DFT results

Formula; Space group; Case; Method; Surface energy [J/m^2]
TiSiO₄ (110) surface; I4₁md; 4.4 Å slab; DFT (PBE); 0.51